Computed values

We ran r2SCAN meta-GGA on Cu4FePd4 (space group I4/mmm, No. 139) and found that its log moment slope with log volume is 0.17 and its hydrostatic bulk modulus is 172 GPa.
We ran r2SCAN meta-GGA on Ba8BiSn2 (space group C2/m, No. 12) and found that its elastic constant (C44) is 13.5 GPa, its elastic constant (C55) is 7.7 GPa, its elastic constant (C66) is 13.4 GPa, its elastic constant (C15) is -0.8 GPa, its elastic constant (C25) is -1.2 GPa and its elastic constant (C35) is -1.8 GPa.
When AuSe3Te4Y8 (space group R-3m, No. 166) is calculated with r²SCAN+rVV10, the colour CIELAB (L*) is 62, the colour CIELAB (a*) is 4, the colour CIELAB (b*) is 11 and the colour CIELAB (C*) is 12.
We ran r2SCAN meta-GGA on Hf3Pt4Sc (space group Pm, No. 6) and found that its electrons per atom (filled shells, Sc 3d) is 1.8, its band centre from the Fermi level (filled shells, Sc 3d) is -2.59 eV, its electrons per atom (filled shells, Hf 5d) is 2.9, its band centre from the Fermi level (filled shells, Hf 5d) is -2.99 eV, its electrons per atom (filled shells, Pt 5d) is 8.9 and its band centre from the Fermi level (filled shells, Pt 5d) is -4.09 eV.
When Ta4Nb3Mo (space group P4/mmm) is calculated with r2SCAN meta-GGA, the shear modulus is 50.2 GPa, the Young's modulus is 139 GPa, the Poisson ratio is 0.38, the density is 12.9 g/cm³, the hydrostatic bulk modulus is 199 GPa and the universal anisotropy index is 0.27.
When Ge3Sc4 (space group I-43d, No. 220) is calculated with r2SCAN meta-GGA, the mean Bader basin volume (Sc) is 12.0 Å³ and the mean Bader basin volume (Ge) is 30.9 Å³.
We ran r2SCAN meta-GGA on O12Re2Sr4Zn (space group R-3m, No. 166) and found that its mean Bader basin volume (Sr) is 15.9 Å³, its mean Bader basin volume (Zn) is 8.0 Å³, its mean Bader basin volume (Re) is 8.4 Å³ and its mean Bader basin volume (O) is 12.5 Å³.
We ran r2SCAN meta-GGA on YMoC2 (space group Pnma) and found that its mean interband ε2 from 800 to 2500 nm is 25.
We ran r2SCAN meta-GGA on Ni2PdPt9 (space group P4/mmm) and found that its energy above hull is 0.0 meV/atom, its cohesive energy is 5.46 eV/atom and its density is 18.7 g/cm³.
When Ba6MgZn5 (space group Cmmm, No. 65) is calculated with r2SCAN meta-GGA, the plasma frequency is 3.88 eV, the rms Fermi velocity is 5.29 ×10⁵ m/s, the resistivity times mean free path is 17.9 ×10⁻¹⁶ Ω m², the lowest plasma frequency is 3.69 eV, the highest plasma frequency is 4.10 eV and the resistivity times mean free path along best axis is 15.8 ×10⁻¹⁶ Ω m².
We ran HSE06 hybrid DFT on Ba4NiO12Tc2 (space group R-3m, No. 166) and found that its computed least direct gap is 2.35 eV.
We ran r²SCAN+rVV10 on LiPm2RbSe4 (space group Cmcm, No. 63) and found that its hole mass (along c) is 0.53 m_e, its hole mass (along a) is 2.1 m_e and its hole mass (along b) is 3.2 m_e.
We ran HSE06 hybrid DFT on Rb2GdGaSi4O12 (space group C2/c) and found that its computed band gap is 5.90 eV.
We ran r²SCAN+rVV10 on Sr2SnBiAs (space group P21/m) and found that its mean Bader basin volume (Sr) is 22.1 Å³, its mean Bader basin volume (Sn) is 38.5 Å³, its mean Bader basin volume (Bi) is 49.0 Å³ and its mean Bader basin volume (As) is 42.2 Å³.
We ran r2SCAN meta-GGA on VAl8 (space group I4/mmm) and found that its interband ε2 (0.5 eV) is 184, its interband ε2 (0.75 eV) is 124, its interband ε2 (1 eV) is 89, its interband ε2 (1.25 eV) is 67, its interband ε2 (1.5 eV) is 58 and its interband ε2 (2 eV) is 41.
We ran HSE06 hybrid DFT on Ca3N7P3 (space group P2/c, No. 13) and found that its computed band gap is 4.60 eV.
When SrPt2Sb2 (space group P4/nmm) is calculated with r2SCAN meta-GGA, the states at Fermi level with spin-orbit coupling is 0.50 per eV per atom.
When Rb2K2Hg2O (space group C2/m) is calculated with r2SCAN meta-GGA, the computed band gap is 0.00 eV.
When Ba2CeO6Pu (space group P2_1/c, No. 14) is calculated with r²SCAN+U, the site moments (Ce) is 0.03 μB and the site moments (Pu) is 3.55 μB.
When Ca4PdRh (space group C2/c, No. 15) is calculated with r2SCAN meta-GGA, the resistivity times mean free path along worst axis is 36.6 ×10⁻¹⁶ Ω m².
When AlFeZr4 (space group P4/mcc, No. 124) is calculated with r2SCAN meta-GGA, the plasma frequency is 2.06 eV, the rms Fermi velocity is 1.84 ×10⁵ m/s, the resistivity times mean free path is 24.2 ×10⁻¹⁶ Ω m², the lowest plasma frequency is 1.67 eV, the highest plasma frequency is 2.66 eV and the resistivity times mean free path along best axis is 15.4 ×10⁻¹⁶ Ω m².
When O8Te2Tl2U (space group P2_1/c, No. 14) is calculated with r²SCAN+rVV10, the electron density of states mass is 30 m_e, the effective density of conduction states at 300 K is 4.1e+21 per cm³, the distance to the next conduction band is 0.00 eV, the hole mass is 3.4 m_e, the hole density of states mass is 2.7 m_e and the effective density of valence states at 300 K is 1.1e+20 per cm³.
We ran r²SCAN+rVV10 on La3SiSb (space group Cmmm) and found that its bulk modulus is 57 GPa.
We ran r²SCAN+U on As2F12Mn (space group I-42d, No. 122) and found that its electron mass (in the ab plane) is 0.97 m_e and its electron mass (along c) is 0.87 m_e.